Calculated properties

When a defect pair of Sc substituting for Hf and F substituting for O in monoclinic hafnium oxide (charge +1, spin 1/2, on the O site with 3 Hf at a mean 2.08 Å, about C1 symmetry, nucleus: O with 1 Sc at 2.16 Å and 2 Hf at 2.17 to 2.23 Å, with the most spin) is calculated with r2SCAN on HSE06 geometries (remark: in a test radical the isotropic part was over 25% off the all-electron value), the ¹⁷O A_iso is -76.7 MHz and the ¹⁷O dipolar hyperfine coupling T (A∥ = a_iso + 2T) is -99.3 MHz.